Within ωB97M-V/SMD//B3LYP-D4 with 12 explicit outer waters, the aqueous [Ag(OH)2]⁻ ion (linear, singlet) is found to have an avg. total IAO charge on outer H₂O of -0.43 e.
Within ωB97M-V/SMD//B3LYP-D4 with 12 explicit outer waters, the aqueous [Cr(OH)(H2O)5]²⁺ ion (octahedral, quartet) is found to have an avg. total IAO charge on outer H₂O of 0.64 e.